DFT results

| formula | space group | system | method | remark | ⁶⁷Zn electric quadrupole coupling e²qQ/h [MHz] | spin-up minus spin-down electron count in the atom's Voronoi cell [electrons] |
|---|---|---|---|---|---|---|
| wurtzite ZnO | #186 | nitrogen–nitrogen defect pair (N_O–N_O), charge +1, spin 1/2, about C1 symmetry, nucleus: Zn with 3 O at 1.95 to 2.00 Å and 1 Zn at 2.57 Å, 5.25 Å from the atom with the most spin | r²SCAN on HSE06 geometries | this charge is never the stable one | 13.2 | 0.022 |